Computed values

## V_O+H complex in a-InScO with In:Sc = 5:1, charge +1, with H bonded to In at 1.80 Å, In at 2.35 Å, In at 2.41 Å, and 2.63 Å from the nearest O
r2SCAN meta-GGA results
remark: a learned potential made the glass; this method's wavenumbers just missed their lab check
highest-frequency H vibrational mode (harmonic): 1522 cm-1
Bader atomic charge of H: -0.45 e